Task: estimate the r²SCAN result for Mo<sub>6</sub>W (I4/mmm, No. 139).
Answer: volume-normalised absorption cross-section of a small spherical particle in water over 400–700 nm 8.9 μm²/μm³ and volume-normalised absorption cross-section of a small spherical particle in water over 700–1350 nm 4.7 μm²/μm³

Task: estimate the r²SCAN result for Al<sub>2</sub>AuRhLa (P4/nmm, No. 129).
Answer: volume-normalised absorption cross-section of a small spherical particle in water over 400–700 nm 20 μm²/μm³ and volume-normalised absorption cross-section of a small spherical particle in water over 700–1350 nm 5.3 μm²/μm³